DFT results

Calculations on LuAgIn [P-62m] (no spin) with DFT (r2SCAN) yield a cell volume per atom of 22.0 A^3/atom.

With DFT (r2SCAN), we obtain for a (311)-oriented surface of C15 Rh2Y a surface energy of 1.92 J/m^2.

Calculations on AlCl6InSn [Pna2_1, #33] with HSEsol yield an E_form of -1.28 eV atom⁻¹.

With DFT (r2SCAN), we obtain for CuAlS2 [P21/c] a magnetization M of 0.00 μ_B/atom.

With DFT (r2SCAN), we obtain for CoNiBe2 [Fm-3m] a modulus of rigidity of 144 GPa and a modulus of elasticity in tension of 352 GPa.

Calculations on NaPdPtZn3 [P6/mmm, #191] with DFT (r2SCAN) yield a magnetization M of 0.00 μ_B/atom.

With spin-polarised G0W0@r2SCAN (with PBE+U's spin-orbit coupling added), we obtain for MnSO4 [I-42m] (start: r²SCAN) a fundamental gap from one-shot GW on top of r2SCAN with SOC included of 7.43 eV, an exchange splitting of the conduction band edge from G0W0 on top of r2SCAN including spin-orbit coupling of 0.00 eV and an energy of the lowest unoccupied d level above the conduction band minimum (G0W0 on r2SCAN, with SOC) of 0.27 eV.

With r2SCAN+rVV10, we obtain for Al4AsSb3 [I-42m, #121] a mass density of 4.15 g/cm3, a decomposition energy ΔEd (compound minus competing phases) of 16 meV/atom and an E_coh per atom of 3.62 eV atom⁻¹.

Calculations on AsIrMn [Pnma, #62] with DFT (r2SCAN) yield a mass density of 11.57 g/cm3, a decomposition energy ΔEd (compound minus competing phases) of 166 meV/atom, an E_coh per atom of 4.73 eV atom⁻¹ and a DOS at EF of 0.44 per eV per atom.

With hybrid DFT (HSE06), we obtain for NaCd4As3 [R-3m] a calculated direct band gap of 0.05 eV and a mass density of 5.84 g/cm3.

Calculations on Ba3Ir(CN)3 [P-6] with hybrid DFT (HSE06) yield a calculated band gap Eg of 0.00 eV.

With hybrid DFT (HSE06), we obtain for HgLi4S3 [P4/mmm, #123] a calculated band gap Eg of 3.29 eV.

Calculations on NaSnY [P6_3/mmc, #194] with DFT (r2SCAN) yield a mass density of 4.75 g/cm3, a decomposition energy ΔEd (compound minus competing phases) of -4 meV/atom, an E_coh per atom of 3.43 eV atom⁻¹ and a DOS at EF of 0.09 per eV per atom.

Calculations on NaTe3 [P-3c1, #165] with r2SCAN+rVV10 yield a mass density of 5.27 g/cm3, a decomposition energy ΔEd (compound minus competing phases) of 6 meV/atom and an E_coh per atom of 2.63 eV atom⁻¹.

Calculations on sodium ferrite [Pna2_1, #33] with PBE0 yield an E_form of -1.81 eV atom⁻¹. Measurements on it find a formation enthalpy of -698.3 kJ/mol, or -1.809 eV/atom (orthorhombic, 298 K).

Calculations on Cl8NiP [F-43m, #216] with r2SCAN+rVV10 yield a magnetization M of 0.00 μ_B/atom.

Calculations on KSc2InSe4 [P-6m2] with r2SCAN+rVV10 yield a cell volume per atom of 25.3 A^3/atom.

Calculations on Pt2SnSi [Pmmn] (compare: mixture) with RPBE against the same mixture yield a RPBE reaction energy for formation from the competing phases of 24 meV/atom.

Calculations on 4H-SiC [P63mc] with r2SCANh yield a magnetization M of 0.00 μ_B/atom.

Calculations on Ca3CrS4 [Cmce, #64] with r2SCAN+rVV10 yield a largest atomic magnetic moment of 3.49 μB, a saturation magnetization of 0.27 T and an energy of the lowest non-ferromagnetic order relative to the ferromagnetic state of 0.0 meV per magnetic atom.

With DFT-PBE, we obtain for Gd2Pb [P6_3/mmc, #194] an E_form of -0.47 eV atom⁻¹.

With hybrid DFT (HSE06), we obtain for TiFeCoGa [F-43m] a calculated band gap Eg of 1.04 eV.

With DFT (r2SCAN), we obtain for LiAlS2 [P43212] a mass density of 1.99 g/cm3 and an E_coh per atom of 4.21 eV atom⁻¹.

With DFT (r2SCAN), we obtain for Fe2CoNi [Fm-3m] a largest atomic magnetic moment of 3.12 μB, a saturation magnetization of 2.23 T, an abs(P(EF)) of 79 % and an energy of the lowest non-ferromagnetic order relative to the ferromagnetic state of 166 meV per magnetic atom.